Calculated properties

formula & symmetry & system & method & remark & result \\
\hline
Sc2ZnGa & Fm-3m & - & r²SCAN & - & volume 18.5 Å³ per atom \\
tetragonal Sc$_{4}$Zr$_{5}$ & I4/mmm & hafnium-on-zirconium substitution (next to 4 Sc and 8 Zr), 1 in 15 & r²SCAN & - & density of states within about 0.4 eV of the Fermi level 1.329 states/eV per atom \\
tetragonal Pt$_{4}$Cu$_{3}$ & I4/mmm & - & HSE06 & doubtful: it includes the strain energy of another functional's geometry & energy of formation -0.14 eV per atom \\
Rh2In9 & P21/c & (001) surface, 9.7 Å film & PBEsol & - & surface energy 0.92 J/m² \\
tetragonal Pd$_{4}$Zn$_{2}$SnGe & P4/mmm & lithium-on-zinc substitution (8-fold site), 1 in 8 & SOGGA & doubtful: it includes the strain energy of another functional's geometry & substitution energy -0.58 eV \\
InGa6Sb7 & P1 & Cd substituting for Ga (site 1 of 3), 1 in 12 & r²SCAN & doubtful & substitution energy 0.57 eV \\
tetragonal NbPd$_{14}$Ag & P4/mmm & - & PBEsol & - & density of states within about 0.4 eV of the Fermi level 1.115 states/eV per atom \\
cubic Cs$_{2}$TaI$_{6}$ & Fm$\bar{3}$m & - & r²SCAN & - & density of states within about 0.2 eV of the Fermi level 1.077 states/eV per atom \\